Simulation summary

When RhCu intermetallic [P-6m2] is calculated with GGA-PBEsol, the density of states at the Fermi level is 1.289 states/eV per atom, the average vF is 2.916 10⁵ m/s, the GH is 78.80 GPa, the modulus of elasticity (Hill average) is 211.2 GPa, the C11 is 360.3 GPa and the C12 is 176.0 GPa.
When LaAg5 [P6/mmm] is calculated with AM05, the density of states at the Fermi level is 0.524 states/eV per atom.
When alpha-MoSi2 is calculated with rSCAN, the density of states at the Fermi level is 0.072 states/eV per atom.
When the palladium nickel silicide PdNiSi2 [Pmn21] is calculated with GGA-PBE, the density of states at the Fermi level is 0.297 states/eV per atom.
We ran DFT-LDA on delta′-NbN [P63/mmc] (initial symmetry P63/mmc) and found that its density of states at the Fermi level is 0.205 states/eV per atom and its average vF is 4.563 10⁵ m/s.
When the manganese sulfide MnS [P63/mmc] (P = 6 GPa) is calculated with GGA-PBE, the density of states at the Fermi level is 0.128 states/eV per atom and the highest spin moment of any atom is 3.387 μB. Experiment gives MnS (α, Fm-3m) at ambient pressure an ordered moment of 5 μB (for Mn, 4.2 K).
We ran GGA-PBE on the lanthanum titanium aluminum selenide La2TiAlSe6 [P4/mmm] and found that its density of states at the Fermi level is 0.542 states/eV per atom.
When ordered ZrSi0.5Ge0.5 [Pmmm] is calculated with GGA-PBE, the density of states at the Fermi level is 0.421 states/eV per atom.
We ran r²SCAN on rock-salt NbC [Fm-3m] and found that its density of states at the Fermi level is 0.354 states/eV per atom and its average vF is 8.479 10⁵ m/s.
We ran WC on PtNiSi2 [Pmc21] (-1% uniaxial strain along [010]) and found that its density of states at the Fermi level is 0.235 states/eV per atom.
We ran GGA-PBE on Si3C [R3m] and found that its density of states at the Fermi level is 0.184 states/eV per atom and its average vF is 6.759 10⁵ m/s.
We ran PW91 on rock salt ScAs [Fm-3m] and found that its density of states at the Fermi level is 0.132 states/eV per atom.
We ran GGA-PBE on the titanium germanide TiGe [P4/nmm] (in the TiCu lattice) and found that its density of states at the Fermi level is 1.031 states/eV per atom and its average vF is 3.533 10⁵ m/s.
We ran r²SCAN on AuAg intermetallic [P-6m2] and found that its density of states at the Fermi level is 0.288 states/eV per atom and its average vF is 13.10 10⁵ m/s.
We ran GGA-PBE on Mg3Al4 intermetallic [C2/m] and found that its density of states at the Fermi level is 0.365 states/eV per atom.
We ran r²SCAN on VTaNbC3 [P3m1] and found that its density of states at the Fermi level is 0.388 states/eV per atom.
When the strontium zirconium carbide SrZrC4 [C2/m] is calculated with GGA-PBE, the density of states at the Fermi level is 0.280 states/eV per atom.
When YCd4PO4 [P4/mmm] (+2.4% (001) biaxial strain) is calculated with DFT-LDA (remark: doubtful: the k-mesh, or the interpolation on it, may be too coarse), the density of states at the Fermi level is 0.014 states/eV per atom.
We ran GGA-PBE on MgAu3 [P63/mmc] (remark: doubtful) and found that its density of states at the Fermi level is 0.246 states/eV per atom.
We ran vdW-DF-C09 on TaNbN2 [P-6m2] (at 3 GPa) and found that its density of states at the Fermi level is 0.184 states/eV per atom and its average vF is 4.612 10⁵ m/s.
When ordered Nb0.5Ta0.5C [R-3m] is calculated with GGA-PBEsol, the density of states at the Fermi level is 0.342 states/eV per atom and the average vF is 8.190 10⁵ m/s.
We ran r²SCAN on the cadmium gold phosphide CdAuP3 [C2/m] (-3% (010) biaxial strain) and found that its density of states at the Fermi level is 0.206 states/eV per atom.
We ran GGA-PBEsol on the yttrium indium aluminum arsenide YInAlAs3 [I4mm] and found that its density of states at the Fermi level is 0.423 states/eV per atom.
We ran DFT-LDA on SnSSe [P-3m1] and found that its density of states at the Fermi level is 0.466 states/eV per atom.
When Pt4C [Pm-3m] is calculated with DFT-LDA, the density of states at the Fermi level is 1.061 states/eV per atom.
When PbSiGe2 [P3m1] (+1.5% equibiaxial strain in (0001), other strain components zero) is calculated with GGA-PBE, the density of states at the Fermi level is 0.257 states/eV per atom, the E_strained − E_unstrained is 3.903 meV/atom and the direction-averaged in-plane stress σip (positive for tension) is 1.598 GPa.
When Ta3NbC4 [Pm-3m] is calculated with rev-vdW-DF2, the density of states at the Fermi level is 0.349 states/eV per atom.
When the yttrium aluminum silicide YAl2Si2 [P-3m1] (P = 6 GPa) is calculated with GGA-PBEsol, the density of states at the Fermi level is 0.315 states/eV per atom.
When AuHgGe8 [C222] is calculated with GGA-PBEsol (remark: doubtful), the density of states at the Fermi level is 0.335 states/eV per atom.
We ran r²SCAN on Ni4SiGe3 [R3] and found that its density of states at the Fermi level is 0.297 states/eV per atom.
We ran GGA-PBEsol on the tungsten rhenium oxide WReO6 [P4/mmm] (P = 6 GPa) and found that its density of states at the Fermi level is 0.161 states/eV per atom.
We ran DFT-LDA on the lithium gold antimonide LiAuSb [P4/nmm] and found that its density of states at the Fermi level is 0.463 states/eV per atom.